{"formula": "tetragonal PdSi₃P₄", "sg": "I4̄2m, No. 121", "case": "(101)-oriented surface, outermost layer a half-occupied layer of Pd, subsurface P", "xc": "r²SCAN", "filled surface states above valence top [eV]": 0.54, "tensile surface stress averaged over directions [N/m]": -0.1}
{"formula": "trigonal Rb₂NbF₆", "sg": "P3̄m1, No. 164", "case": "(011̄1)-oriented surface, outermost layer 2 F, subsurface F", "xc": "r²SCAN", "filled surface states above valence top [eV]": 0.13, "tensile surface stress averaged over directions [N/m]": 0.3}
{"formula": "tetragonal ZnMn₂F₆", "sg": "P4₂/mnm, No. 136", "case": "(001)-oriented surface, outermost layer a half-occupied layer of ZnF₂, subsurface MnF₂", "xc": "r2SCAN+U", "filled surface states above valence top [eV]": 0.11, "empty surface states below conduction bottom [eV]": 0.38, "tensile surface stress averaged over directions [N/m]": 0.1}
{"formula": "rankinite (Ca₃Si₂O₇)", "case": "(001)-oriented surface, outermost layer O, subsurface Ca and SiO₂", "xc": "r²SCAN", "filled surface states above valence top [eV]": 0.62, "empty surface states below conduction bottom [eV]": 0.22, "tensile surface stress averaged over directions [N/m]": 1.3}
{"formula": "cubic ordered Cd₀.₈₇₅Zn₀.₁₂₅Te", "sg": "F4̄3m, No. 216", "case": "(110)-oriented surface, outermost layer Te, subsurface a half-occupied layer of Cd₄Te₂ and Cd₃ZnTe₄", "xc": "r2SCAN+rVV10", "filled surface states above valence top [eV]": 0.14, "tensile surface stress averaged over directions [N/m]": 0.3}
{"formula": "Sc4O4S3", "sg": "Amm2", "case": "(100) surface, ending in half a plane of ScO over S", "xc": "r²SCAN", "filled surface states above valence top [eV]": 0.14, "empty surface states below conduction bottom [eV]": 0.38, "tensile surface stress averaged over directions [N/m]": -0.2}
{"formula": "triclinic CoSeO₄·5H₂O", "sg": "P1̄, No. 2", "case": "(011̄)-oriented surface, outermost layer H (out of OH₃), subsurface H (out of OH), O, a half-occupied layer of O, H, H, a half-occupied layer of O, O (out of OH), SeH, OH₂ (out of OH₃) and H", "xc": "r2SCAN+U+rVV10", "filled surface states above valence top [eV]": 0.21, "tensile surface stress averaged over directions [N/m]": 0.1}
{"formula": "K2NiF4-type K₂MnF₄", "case": "(001)-oriented surface, outermost layer F, subsurface K", "xc": "r2SCAN+U", "filled surface states above valence top [eV]": 0.15, "tensile surface stress averaged over directions [N/m]": 0.4}
{"formula": "TlBe2(BO3)F2", "sg": "R32", "case": "(01-12) surface, ending in F over Be", "xc": "r²SCAN", "filled surface states above valence top [eV]": 0.22, "tensile surface stress averaged over directions [N/m]": -0.4}
{"formula": "orthorhombic BiV₃O₉", "sg": "C222₁, No. 20", "case": "(010)-oriented surface, outermost layer 2 O, subsurface 2 V", "xc": "r²SCAN", "filled surface states above valence top [eV]": 0.45, "tensile surface stress averaged over directions [N/m]": 0.2}
{"formula": "triclinic C₆H₁₂Ga₄O₁₈P₆", "sg": "P1̄, No. 2", "case": "(011)-oriented surface, outermost layer a half-occupied layer of O, subsurface O, P, H, GaHO, a half-occupied layer of O and C", "xc": "r2SCAN+rVV10", "filled surface states above valence top [eV]": 2.32, "empty surface states below conduction bottom [eV]": 0.45, "tensile surface stress averaged over directions [N/m]": 0.6}
{"formula": "monoclinic Lu₅Ru₂O₁₂", "sg": "C2/m, No. 12", "case": "(112̄)-oriented surface, outermost layer O, subsurface RuO₄", "xc": "r²SCAN", "filled surface states above valence top [eV]": 0.20, "tensile surface stress averaged over directions [N/m]": 2.1}
{"formula": "VS", "sg": "P63/mmc", "case": "(10-12) surface, ending in S over 2 V", "xc": "r²SCAN", "filled surface states above valence top [eV]": 0.16, "empty surface states below conduction bottom [eV]": 0.44, "tensile surface stress averaged over directions [N/m]": 1.5}
{"formula": "cubic antiperovskite Na₃OCl", "case": "(210)-oriented surface, outermost layer a half-occupied layer of NaCl, subsurface Na₂O", "xc": "r²SCAN", "filled surface states above valence top [eV]": 0.99, "empty surface states below conduction bottom [eV]": 0.12, "tensile surface stress averaged over directions [N/m]": 0.3}
{"formula": "Th2S3-type Ti₂O₃", "case": "(100)-oriented surface, outermost layer O, subsurface Ti", "xc": "r2SCAN+U", "filled surface states above valence top [eV]": 0.13, "empty surface states below conduction bottom [eV]": 0.44, "tensile surface stress averaged over directions [N/m]": 1.5}
{"formula": "α-Y₂TiO₅", "case": "(001)-oriented surface, outermost layer YO, subsurface O", "xc": "r²SCAN", "filled surface states above valence top [eV]": 0.24, "empty surface states below conduction bottom [eV]": 0.46, "tensile surface stress averaged over directions [N/m]": 2.4}